Computed values

According to r2SCAN+U, K2MgCoF6 [P4/mmm] has a minimum magnesium–fluorine bond distance d_min of 1.98 angstrom, a minimum cobalt–fluorine bond distance d_min of 2.01 angstrom and a minimum potassium–fluorine bond distance d_min of 2.84 angstrom.
According to DFT (r2SCAN), BaAu [Pm-3m] has a minimum barium–gold bond distance d_min of 3.45 angstrom.
According to DFT (r2SCAN), CaNiPdAs2 [No. 119] has a minimum nickel–arsenic bond distance d_min of 2.45 angstrom, a minimum palladium–arsenic bond distance d_min of 2.45 angstrom and a minimum calcium–arsenic bond distance d_min of 3.22 angstrom.
According to r2SCAN+rVV10, C9H20LiN3O2S [No. 2] has a minimum carbon–hydrogen bond distance d_min of 1.08 angstrom, a minimum carbon–nitrogen bond distance d_min of 1.17 angstrom, a minimum oxygen–sulfur bond distance d_min of 1.45 angstrom and a minimum lithium–oxygen bond distance d_min of 1.89 angstrom.